Relaxed structures from a DFT study of these cases:
- a Ga dangling bond (backed by three N) with added OH near the interface of Si3N4 on the polar faces of Al0.25Ga0.75N
- a Ga dangling bond (backed by three N) near the interface of Si3N4 on the polar faces of Al0.25Ga0.75N

They can include metastable forms and reference structures, such as a clean host or a free molecule. Learned potentials proposed many of the starting structures, and made any amorphous part.

A periodic cell (Al20Ga55H21N146OSi50, charge +2), relaxed in HSE06:
293
Lattice="11.4786 0 0 -0.4415 11.4701 0 -0.3003 -0.2072 23.7841" pbc="T T T"
H 7.296 10.328 0.032
N 10.198 1.201 0.483
N 0.041 6.636 0.531
N 9.172 4.41 0.68
N 6.992 1.985 0.81
N 3.832 2.717 0.837
N 0.749 3.526 0.84
N 6.085 5.029 0.765
N 10.567 9.688 0.836
N 4.306 11.082 0.782
N 8.307 7.379 0.924
N 5.247 8.049 0.923
N 2.127 8.907 0.854
N 1.64 0.422 0.971
N 3.1 5.812 0.971
N 7.473 10.427 1.019
Ga 8.744 2.504 1.247
Ga 10.142 7.864 1.332
Al 9.255 10.974 1.327
Ga 6.54 0.28 1.431
Ga 3.366 0.899 1.446
Al 0.408 1.684 1.362
Ga 5.687 3.196 1.402
Ga 10.952 4.879 1.392
Ga 7.833 5.58 1.438
Ga 1.789 7.059 1.373
Al 0.843 10.196 1.432
Ga 2.579 4.1 1.459
Al 4.765 6.277 1.456
Ga 3.904 9.334 1.505
Ga 6.99 8.637 1.552
N 9.233 10.948 3.246
N 0.364 1.768 3.281
N 8.798 2.528 3.258
N 10.969 4.859 3.308
N 10.108 7.852 3.296
N 0.869 10.088 3.343
N 6.533 0.217 3.384
N 3.501 0.966 3.395
N 5.665 3.334 3.365
N 2.581 4.065 3.41
N 7.831 5.56 3.366
N 4.832 6.343 3.38
N 1.738 7.126 3.376
N 3.905 9.335 3.433
N 6.955 8.626 3.463
Ga 1.694 0.46 3.915
Ga 10.104 1.256 3.938
Ga 7.005 2.027 3.921
Ga 9.208 4.302 3.944
Al 3.047 5.842 3.912
Ga 10.553 9.657 3.927
Ga 3.908 2.767 3.989
Ga 0.807 3.535 3.959
Al 6.095 5.072 3.971
Ga -0.026 6.62 3.987
Ga 8.338 7.353 3.973
Al 5.222 8.092 4.018
Al 2.148 8.865 3.999
Ga 7.461 10.446 3.969
Ga 4.351 11.155 4.038
N 1.71 0.479 5.903
N 10.108 1.246 5.897
N 7 1.98 5.905
N 3.903 2.765 5.943
N 0.783 3.563 5.921
N 9.261 4.322 5.903
N 6.117 5.067 5.863
N 3.009 5.861 5.85
N -0.021 6.577 5.945
N 8.345 7.379 5.918
N 5.202 8.149 5.907
N 2.18 8.869 5.908
N 10.548 9.665 5.885
N 7.434 10.472 5.931
N 4.381 11.148 6.002
Al 6.562 0.236 6.518
Ga 0.397 1.758 6.541
Ga 8.775 2.521 6.498
Ga 5.68 3.283 6.513
Ga 2.575 4.072 6.506
Al 10.993 4.821 6.513
Ga 7.884 5.579 6.489
Ga 4.781 6.339 6.507
Al 1.732 7.111 6.483
Ga 10.124 7.888 6.522
Ga 6.987 8.661 6.496
Al 3.906 9.384 6.525
Ga 0.845 10.161 6.531
Ga 9.227 10.934 6.526
Ga 3.469 0.98 6.563
N 6.559 0.249 8.44
N 11.004 4.813 8.418
N 7.839 5.585 8.438
N 1.738 7.12 8.384
N 3.941 9.358 8.437
N 0.433 1.722 8.524
N 8.775 2.531 8.452
N 5.646 3.321 8.481
N 2.619 4.034 8.478
N 4.835 6.345 8.482
N 10.117 7.926 8.476
N 6.958 8.651 8.461
N 0.864 10.207 8.514
N 9.236 10.935 8.489
N 3.453 1.015 8.565
Ga 9.213 4.342 9.01
Al 6.117 5.066 9.037
Ga -0.026 6.621 9.015
Ga 8.331 7.385 9.003
Al 5.236 8.111 9.021
Ga 7.453 10.439 9.042
Al 1.72 0.468 9.135
Ga 10.103 1.26 9.082
Ga 6.994 2.047 9.055
Al 3.918 2.803 9.072
Ga 0.853 3.539 9.111
Ga 3.03 5.839 9.075
Ga 2.164 8.877 9.1
Ga 4.359 11.148 9.056
Ga 10.582 9.705 9.16
N 9.202 4.359 10.946
N 6.135 5.048 10.942
N -0.008 6.662 10.95
N 8.352 7.426 10.94
N 5.231 8.119 10.937
N 10.08 1.316 11.037
N 7.051 2.053 11.039
N 3.924 2.811 10.985
N 2.975 5.871 11.037
N 7.46 10.456 11.028
N 1.714 0.467 11.083
N 0.825 3.519 11.122
N 2.201 8.833 11.083
N 4.364 11.077 11.086
N 10.596 9.763 11.187
Ga 6.571 0.274 11.55
Ga 3.513 0.992 11.479
Al 8.805 2.622 11.533
Ga 10.975 4.888 11.522
Ga 4.787 6.303 11.543
Ga 7 8.649 11.481
Al 0.364 1.731 11.623
Ga 5.687 3.293 11.644
Ga 7.869 5.658 11.556
Ga 10.125 7.922 11.597
Al 3.935 9.285 11.605
Al 1.675 7.094 11.67
Ga 9.195 11.024 11.697
Ga 2.596 4.095 11.755
Ga 0.959 10.13 11.87
H 0.24 1.487 13.197
O 3.897 1.267 13.398
N 8.908 2.925 13.355
N 6.471 0.193 13.549
N 10.747 5.203 13.45
N 8.044 5.857 13.492
N 4.999 6.188 13.455
N 1.385 7.139 13.546
N 10.013 7.853 13.501
N 7 8.597 13.523
H 3.422 2.098 13.624
N 4.043 8.755 13.583
N 5.569 3.239 13.73
N 2.954 4.222 13.656
N 8.601 11.259 13.744
N 1.552 9.825 13.822
H -0.085 4.523 13.882
Si 9.088 4.574 13.913
H 6.536 3.437 13.988
Si 8.447 7.462 14.039
Si -0.223 6.828 14.122
Si 5.428 7.683 14.087
H 4.143 9.665 14.05
Si 4.552 4.7 14.212
Si 7.06 10.384 14.203
H 0.406 2.629 14.274
Si 2.34 8.338 14.334
H 9.398 10.872 14.31
Si 5.307 1.348 14.417
Si 8.79 1.544 14.378
N 7.067 1.191 14.617
N 0.498 3.354 14.995
Si 2.131 3.878 15.132
Si 0.871 10.596 15.118
N 1.469 0.802 15.374
N 10.649 10.611 15.534
N 9.116 4.305 15.574
N 9.979 1.767 15.657
N 3.351 2.688 15.694
N 8.458 7.867 15.732
N 4.616 0.399 15.777
N 5.678 7.626 15.772
N 6.585 10.112 15.789
N 4.651 4.831 15.939
N -0.412 6.764 15.863
Si 10.513 3.404 15.979
N 2.787 8.032 16.006
Si -0.181 0.784 16.108
Si 2.961 1.135 16.181
H 9.01 5.1 16.19
N 1.905 5.218 16.249
Si 7.02 8.531 16.378
Si 4.506 3.333 16.825
Si 9.813 7.577 16.772
Si 4.345 7.905 16.765
N 1.28 10.035 16.755
Si 5.273 10.845 16.765
H 6.435 2.071 16.955
Si 0.441 5.699 17.005
Si 3.395 5.378 17.066
Si -0.375 10.203 17.167
N 10.997 4.154 17.426
N 4.239 9.552 17.369
N 5.66 2.341 17.549
Si 2.497 9.161 17.459
H 6.802 6.053 17.706
N -0.193 0.332 17.837
N 2.543 1.336 17.806
N 10.3 8.91 17.8
N 9.39 6.42 17.944
N 6.82 0.106 18.011
N 3.468 3.976 18.04
N 4.023 6.682 17.956
N 7.077 8.744 18.053
H 1.973 0.616 18.219
N 0.585 6.716 18.422
Si 7.921 5.988 18.664
Si 2.667 2.709 18.811
Si 7.347 10.357 18.751
Si 10.027 3.865 18.888
Si 5.856 1.271 19.011
N 9.61 2.193 18.979
H 8.614 2.17 19.162
N 8.341 4.427 19.208
Si 10.558 6.491 19.237
N 2.091 8.831 19.18
Si 10.341 0.676 19.283
N 8.96 10.662 19.356
Si 10.092 9.285 19.503
Si 6.49 8.11 19.617
Si 4.255 6.263 19.686
N 4.968 -0.094 19.809
N 1.315 3.012 19.844
Si 1.587 7.244 19.775
N 3.865 2.249 19.928
N 10.926 4.946 19.906
N 5.406 4.889 20.019
N 2.547 5.841 20.114
N 7.486 6.84 20.121
N 4.877 7.91 20.131
N 6.413 2.477 20.205
N 9.88 7.758 20.169
N 6.624 9.748 20.187
Si 7.087 4.069 20.303
N 2.127 0.308 20.362
N -0.039 9.883 20.435
Si 1.706 10.049 20.431
Si 1.113 4.64 20.47
Si 4.897 3.345 20.613
Si 3.763 0.703 20.66
Si 4.769 9.728 20.669
Si 1.114 1.58 20.924
N 10.978 0.911 21.01
H -0.397 10.693 20.957
Si 8.687 7.359 21.335
H 0.139 8.204 21.334
N 0.683 7.344 21.379
N 3.128 9.885 21.523
Si 7.251 10.084 21.786
N 8.365 0.269 22.029
N 7.333 4.32 22.037
N 0.762 4.817 22.178
N 9.542 6.015 22.211
N 8.19 8.731 22.178
N 4.059 0.934 22.331
N 4.497 3.627 22.259
N 5.518 10.137 22.267
H 7.562 0.816 22.357
Si 9.805 1.242 22.396
N 1.658 2.284 22.405
N 10.099 3.022 22.385
H 5.436 6.127 22.385
Si -0.172 6.229 22.496
Si 8.949 4.394 22.691
Si 5.747 4.743 22.796
Si 4.044 10.825 22.819
Si 3.412 2.403 22.904
Si 0.358 3.341 22.901
H 1.898 8.694 23.619
H 10.228 9.469 23.598
H 7.949 7.342 23.7
H 4.977 7.898 23.688

A periodic cell (Al20Ga55H21N146OSi50, charge +1, net moment 1 μB), relaxed in HSE06:
293
Lattice="11.4786 0 0 -0.4415 11.4701 0 -0.3003 -0.2072 23.7841" pbc="T T T"
H 7.293 10.317 0.021
N 10.198 1.204 0.472
N 0.041 6.635 0.533
N 9.174 4.412 0.678
N 6.991 1.983 0.799
N 3.833 2.717 0.833
N 0.752 3.525 0.836
N 6.09 5.03 0.766
N 2.124 8.903 0.846
N 10.564 9.685 0.828
N 4.304 11.081 0.768
N 8.307 7.375 0.92
N 5.245 8.045 0.916
N 1.637 0.42 0.956
N 3.1 5.809 0.961
N 7.471 10.423 1.008
Ga 8.742 2.502 1.245
Ga 10.141 7.862 1.335
Al 9.252 10.972 1.319
Ga 6.539 0.277 1.423
Ga 3.362 0.896 1.438
Al 0.406 1.681 1.357
Ga 5.688 3.193 1.4
Ga 10.953 4.875 1.395
Ga 7.835 5.577 1.444
Ga 1.79 7.054 1.375
Al 0.84 10.193 1.424
Ga 2.58 4.098 1.46
Al 4.763 6.272 1.456
Ga 6.988 8.633 1.546
Ga 3.901 9.333 1.496
N 9.229 10.939 3.236
N 0.359 1.759 3.274
N 8.793 2.518 3.252
N 10.965 4.849 3.308
N 10.104 7.843 3.294
N 0.862 10.079 3.332
N 6.528 0.207 3.372
N 3.495 0.957 3.385
N 5.662 3.323 3.358
N 2.576 4.056 3.407
N 7.827 5.549 3.367
N 4.827 6.33 3.376
N 1.733 7.114 3.372
N 3.899 9.324 3.422
N 6.95 8.615 3.453
Ga 1.687 0.449 3.915
Ga 10.098 1.244 3.939
Ga 7 2.015 3.924
Ga 9.204 4.288 3.949
Al 3.042 5.832 3.918
Ga 10.548 9.649 3.929
Ga 3.904 2.757 3.988
Ga 0.803 3.523 3.963
Al 6.089 5.058 3.974
Ga -0.032 6.61 3.991
Ga 8.332 7.343 3.976
Al 5.217 8.08 4.013
Al 2.139 8.855 3.996
Ga 7.455 10.436 3.967
Ga 4.346 11.145 4.034
N 3 5.844 5.849
N 1.696 0.462 5.894
N 10.098 1.228 5.893
N 6.991 1.959 5.899
N 3.897 2.752 5.935
N 0.775 3.545 5.921
N 9.253 4.3 5.901
N 6.109 5.044 5.861
N -0.03 6.559 5.944
N 8.337 7.36 5.913
N 5.194 8.128 5.894
N 2.164 8.851 5.899
N 10.537 9.651 5.881
N 7.425 10.454 5.92
N 4.37 11.13 5.989
Al 6.553 0.214 6.523
Ga 0.384 1.738 6.55
Ga 8.764 2.499 6.509
Ga 5.674 3.26 6.526
Ga 2.569 4.054 6.514
Al 10.983 4.803 6.52
Ga 7.876 5.559 6.493
Ga 4.774 6.32 6.511
Al 1.723 7.093 6.489
Ga 10.114 7.874 6.529
Ga 6.978 8.643 6.498
Al 3.895 9.362 6.516
Ga 0.832 10.145 6.541
Ga 9.214 10.917 6.537
Ga 3.454 0.965 6.557
N 6.544 0.214 8.431
N 10.991 4.79 8.42
N 7.829 5.553 8.432
N 1.728 7.093 8.386
N 6.946 8.623 8.445
N 3.923 9.323 8.41
N 3.426 1.001 8.534
N 0.416 1.7 8.528
N 8.759 2.499 8.455
N 5.639 3.285 8.489
N 2.611 4.009 8.483
N 4.824 6.313 8.478
N 10.107 7.91 8.474
N 0.847 10.188 8.52
N 9.216 10.914 8.491
Ga 9.198 4.308 9.022
Al 6.11 5.035 9.045
Ga -0.04 6.603 9.021
Ga 8.315 7.359 9.01
Al 5.225 8.086 9.023
Ga 4.323 11.123 9.032
Al 1.71 0.451 9.149
Ga 10.087 1.233 9.105
Ga 6.984 1.996 9.086
Al 3.908 2.768 9.079
Ga 0.84 3.516 9.117
Ga 3.021 5.814 9.086
Ga 2.155 8.856 9.104
Ga 7.434 10.402 9.072
Ga 10.559 9.691 9.184
N 9.193 4.31 10.949
N 6.129 5.009 10.943
N -0.02 6.642 10.949
N 8.343 7.381 10.921
N 5.209 8.082 10.915
N 3.918 2.772 10.994
N 7.44 10.4 11.034
N 4.275 11.036 10.986
N 1.695 0.452 11.094
N 10.073 1.292 11.054
N 7.039 1.971 11.064
N 0.82 3.498 11.127
N 2.962 5.832 11.055
N 2.178 8.802 11.078
N 10.56 9.755 11.209
Ga 3.501 0.951 11.542
Ga 10.959 4.868 11.519
Ga 6.485 0.148 11.581
Al 0.351 1.712 11.642
Al 8.789 2.576 11.575
Ga 5.698 3.243 11.634
Ga 7.866 5.623 11.574
Ga 4.786 6.274 11.552
Ga 10.094 7.901 11.598
Ga 6.983 8.592 11.561
Al 3.926 9.256 11.601
Ga 2.601 4.049 11.74
Al 1.661 7.072 11.676
Ga 9.13 11.023 11.754
Ga 0.937 10.105 11.863
H 0.267 1.535 13.225
N 6.077 -0.08 13.398
O 3.875 1.323 13.45
N 8.935 2.945 13.382
N 10.775 5.202 13.448
N 6.961 8.264 13.448
N 8.057 5.766 13.493
N 4.949 6.112 13.464
N 9.977 7.812 13.492
H 3.469 2.205 13.59
N 1.39 7.13 13.557
N 4.04 8.686 13.555
N 5.624 3.187 13.736
N 3.003 4.101 13.709
N 9.001 -0.004 13.8
N 1.553 9.819 13.814
H -0.046 4.534 13.867
Si 9.132 4.564 13.925
H 4.256 9.623 13.931
H 6.591 3.407 13.98
Si 8.38 7.407 14.005
Si 5.468 7.621 14.043
Si -0.233 6.839 14.112
Si 4.613 4.64 14.22
Si 5.47 1.275 14.325
H 0.433 2.672 14.299
Si 2.373 8.34 14.318
H 9.296 10.976 14.351
Si 6.928 11.185 14.482
Si 8.791 1.717 14.555
N 0.521 3.406 15.013
N 7.196 1.373 15.085
Si 0.882 10.6 15.106
Si 2.107 3.956 15.166
N 1.516 0.808 15.38
N 10.663 10.651 15.534
N 9.173 4.325 15.597
N 8.451 7.855 15.713
N 4.646 0.473 15.8
N 10.068 1.839 15.759
N 3.27 2.781 15.84
N 5.677 7.65 15.754
N 6.574 10.179 15.795
N -0.402 6.794 15.864
Si 10.574 3.462 16.031
N 4.707 4.818 15.952
N 2.801 8.048 16.012
Si -0.13 0.808 16.125
Si 3.022 1.118 16.151
H 9.015 5.123 16.196
N 1.935 5.286 16.262
Si 7.023 8.591 16.292
Si 9.792 7.591 16.75
N 1.284 10.035 16.744
Si 4.368 7.944 16.75
Si 5.272 10.874 16.792
H 6.399 2.025 16.892
Si 4.588 3.37 16.89
Si 0.459 5.767 17.015
Si 3.436 5.416 17.057
Si -0.366 10.205 17.154
Si 2.504 9.171 17.449
N 4.237 9.582 17.382
N 11.055 4.219 17.463
N 5.709 2.349 17.578
H 6.81 6.054 17.696
N 2.561 1.369 17.786
N 10.297 8.921 17.789
N -0.136 0.329 17.858
N 9.399 6.439 17.946
N 6.851 0.126 18.038
N 3.489 4.007 18.046
N 4.06 6.707 17.951
N 7.076 8.769 18.008
H 1.786 0.764 18.051
N 0.593 6.755 18.441
H 8.74 2.148 18.53
Si 7.928 6 18.653
Si 7.369 10.361 18.733
Si 2.669 2.732 18.816
Si 10.055 3.897 18.91
Si 5.92 1.276 19.026
N 9.65 2.215 18.974
N 8.354 4.436 19.198
Si 10.561 6.522 19.237
N 2.104 8.85 19.179
Si 10.361 0.692 19.284
N 8.978 10.679 19.348
Si 10.106 9.304 19.49
Si 6.5 8.128 19.574
Si 4.273 6.29 19.681
N 4.985 -0.058 19.809
N 1.302 3.039 19.826
Si 1.597 7.272 19.787
N 10.931 4.984 19.93
N 3.833 2.297 19.961
N 5.415 4.905 20.013
N 2.56 5.864 20.113
N 7.494 6.862 20.104
N 4.891 7.932 20.122
N 6.404 2.491 20.226
N 9.889 7.784 20.174
N 6.641 9.756 20.172
N 2.138 0.334 20.344
Si 7.109 4.063 20.299
N -0.025 9.899 20.431
Si 1.718 10.075 20.413
Si 1.121 4.667 20.473
Si 4.901 3.369 20.621
Si 3.772 0.734 20.651
Si 4.785 9.748 20.654
Si 1.126 1.602 20.912
N 10.988 0.94 20.998
H -0.385 10.705 20.955
Si 8.688 7.377 21.326
H 0.152 8.226 21.346
N 0.694 7.364 21.394
N 3.139 9.905 21.507
Si 7.26 10.095 21.773
N 8.373 0.279 22.019
N 7.344 4.331 22.034
N 0.772 4.832 22.183
N 9.544 6.032 22.211
N 8.194 8.744 22.179
H 7.569 0.826 22.343
N 4.066 0.949 22.325
N 4.506 3.647 22.268
N 5.528 10.155 22.252
Si 9.808 1.258 22.385
N 1.667 2.303 22.393
N 10.107 3.037 22.381
H 5.456 6.138 22.388
Si -0.17 6.242 22.498
Si 8.956 4.408 22.691
Si 5.76 4.753 22.8
Si 4.05 10.837 22.805
Si 3.419 2.416 22.9
Si 0.366 3.353 22.899
H 1.892 8.685 23.611
H 10.218 9.461 23.59
H 7.951 7.332 23.696
H 4.974 7.888 23.681
